| formula | symmetry | case | method | remark | result |
|---|---|---|---|---|---|
| MgCdZn<sub>2</sub>Se<sub>4</sub> | Cm, #8 | (010) face, 10.3 Å thick layer | DFT (LDA) | doubtful: it includes the strain energy of another functional's geometry | surface energy γ 0.48 J/m^2 |
| CoNiAs | Pnma | (010) surface, 7.0 Å film | DFT (LDA) | - | DOS within ~0.2 eV of E<sub>F</sub> 0.764 states/eV per atom |
| ZrTi<sub>2</sub>V<sub>3</sub>C<sub>6</sub> | C2/m, #12 | Mo substituting for Ti (Mo<sub>Ti</sub>), 1 in every 4 substituted | hybrid DFT (HSE06) | doubtful: it includes the strain energy of another functional's geometry | energy of substitution 2.15 eV |
| Ge<sub>11</sub>Si | Pm, #6 | neutral Ge vacancy defect (Vac<sub>Ge</sub>) (site 3 of 11), supercell of 48 atoms | hybrid DFT (HSE06) | - | computed maximum bandgap in the neighbourhood of the Fermi energy 0.221 eV; computed E<sub>LUMO</sub> − E<sub>HOMO</sub> 0.000 eV |
| NbW<sub>3</sub>Se<sub>4</sub>Te<sub>4</sub> | Pm, #6 | neutral Te vacancy defect (Vac<sub>Te</sub>) (site 2 of 4), supercell of 24 atoms | r2SCAN+rVV10 | - | DOS within ~0.4 eV of E<sub>F</sub> 0.402 states/eV per atom |
| Na<sub>2</sub>NiSnO<sub>4</sub> | P2/m, #10 | neutral Na vacancy defect (Vac<sub>Na</sub>) (site 2 of 2), 32-site supercell, all Δμ = 0 relative to the elemental phases | DFT (r2SCAN) | - | E<sub>form</sub> 3.02 eV |
| NiAgF<sub>2</sub> | R-3m, #166 | - | DFT-PBEsol | doubtful | DOS within ~0.2 eV of E<sub>F</sub> 0.384 states/eV per atom; spin polarisation near the Fermi level -81.34 % |
| ZrNiSi | Imm2, #44 | (100) face, 9.8 Å thick layer | DFT (LDA) | - | E<sub>vac</sub> − E<sub>F</sub> 4.49 eV |
| TaNb7O12 | R3 | - | hybrid DFT (HSE06) | - | volume 13.5 Å^3/atom |
| TaNb<sub>4</sub>TiC<sub>3</sub> | Cm, #8 | neutral C vacancy defect (Vac<sub>C</sub>) (next to 4 Nb and 2 Ti), supercell of 36 atoms | DFT-PBEsol | - | DOS within ~0.4 eV of E<sub>F</sub> 0.500 states/eV per atom |
| Ge<sub>7</sub>Si<sub>7</sub>C<sub>2</sub> | P1, #1 | N substituting for C (N<sub>C</sub>) (next to 4 Si), 1 in every 4 substituted | DFT (r2SCAN) | - | lattice parameter along the a axis 3.811 Å; unit-cell parameter b 6.404 Å; lattice parameter c 12.21 Å; mean distance between the dopant and its 4 nearest neighbours 2.113 Å; relative change in volume per atom -0.300 % |
| NbIr<sub>4</sub>Al<sub>5</sub> | P4/mmm, #123 | Cd substituting for Al (Cd<sub>Al</sub>) (site 3 of 3), 1 in every 20 substituted | OFR2 | - | DOS within ~0.4 eV of E<sub>F</sub> 0.256 states/eV per atom |
| SrNi<sub>4</sub>Ga<sub>2</sub> | I4/mcm, #140 | - | DFT-PBEsol | - | computed energy gap 0.00 eV |
| CdPSe2S | C2/m | sheet, 1 layer | rVV10 | - | direction-averaged hole mass m<sub>h</sub> (harmonic mean) 0.568 mₑ |
| CsCl-type LaTl | - | (110) face, 11.1 Å thick layer | r2SCAN+SOC | - | E<sub>vac</sub> − E<sub>F</sub> 2.93 eV |
| Ba<sub>2</sub>CuZn | P6<sub>3</sub>/mmc, #194 | (10-10) face, 7.7 Å thick layer | hybrid DFT (HSE06) | doubtful: the k-mesh, or the interpolation on it, may be too coarse | E<sub>vac</sub> − E<sub>F</sub> 2.61 eV |
| Sc<sub>2</sub>Ga<sub>5</sub>Al | Pbam, #55 | neutral Al interstitial (Al<sub>i</sub>), supercell of 32 atoms | N12 | - | DOS within ~0.4 eV of E<sub>F</sub> 0.415 states/eV per atom |
| Sc2S2Se | Immm | (100) surface, 14.9 Å film | DFT-PBEsol | - | ionisation energy 5.08 eV |
| InGaTe<sub>3</sub> | P2<sub>1</sub>/c, #14 | - | hybrid DFT (HSE06) | - | lattice parameter along the a axis 7.495 Å; unit-cell parameter b 8.256 Å; lattice parameter c 13.44 Å; crystal density 5.388 g/cm³; mean nearest-neighbour (NN) spacing 2.660 Å; conventional unit cell angle β 122.8 deg |
| ZrNbAlC | P6<sub>3</sub>mc, #186 | Mo substituting for Nb (Mo<sub>Nb</sub>), 1 in every 8 substituted | PET-MAD-S 1.6 (machine-learned potential) | - | energy of substitution 0.78 eV |
| Ni<sub>2</sub>AgAl<sub>3</sub> | P4/mmm, #123 | - | r2SCAN+rVV10 | - | formation energy per atom -0.46 eV per atom |
| scheelite-type yttrium vanadate | - | Fe substituting for vanadium (Fe<sub>V</sub>), 1 in every 4 substituted | DFT-PBEsol | - | net spin magnetic moment per cell 2.999 Bohr magnetons; largest local spin magnetic moment μ<sub>spin</sub> 2.111 Bohr magnetons |
| Hf<sub>4</sub>ZrSTe<sub>9</sub> | Cm, #8 | - | rVV10 | - | DOS within ~0.4 eV of E<sub>F</sub> 0.273 states/eV per atom |
| YAu<sub>4</sub>Ag<sub>2</sub> | I4/mmm, #139 | - | DFT (r2SCAN) | - | DOS within ~0.4 eV of E<sub>F</sub> 0.431 states/eV per atom |
| Co5Ni4Cu2Ag | Cm | - | BEEF-vdW | doubtful: it includes the strain energy of another functional's geometry | formation energy per atom 0.17 eV per atom |
| TaMoSi<sub>2</sub>C<sub>4</sub> | P3m1, #156 | - | r2SCAN+SOC | - | DOS within ~0.4 eV of E<sub>F</sub> 0.371 states/eV per atom |
| Ni3In | P63/mmc | Rh substituting for In, 1 in 6 | DFT-PBEsol | doubtful: the average over energy may be far from the value at the Fermi level itself, and can even change the other way | spin polarisation near the Fermi level -15.54 % |
| Ba<sub>4</sub>Ag<sub>4</sub>ZnCoO<sub>4</sub>Se<sub>4</sub> | Cmmm, #65 | - | DFT (r2SCAN) | - | volume 20.0 Å^3/atom |
| Ta<sub>10</sub>Nb | C2/m, #12 | (001) face, 21.3 Å thick layer | DFT (r2SCAN) | - | computed energy gap 0.00 eV |
| MgZr2Ir3 | P4/mmm | Pt substituting for Ir (next to 6 Ir, 4 Mg and 4 Zr), 1 in 12 | TM | doubtful: it includes the strain energy of another functional's geometry | energy of substitution -0.27 eV |
| AuNiBi2 | P-3m1 | neutral Bi-on-Ni antisite, 36-atom cell, from the pure elements | PET-OMat-S (machine-learned potential) | - | E<sub>form</sub> 1.71 eV |
| Hf<sub>3</sub>STe<sub>5</sub> | P3m1, #156 | Se substituting for Te (Se<sub>Te</sub>) (site 5 of 5), 1 in every 20 substituted | HSE06+D3(BJ) | - | DOS within ~0.4 eV of E<sub>F</sub> 0.123 states/eV per atom |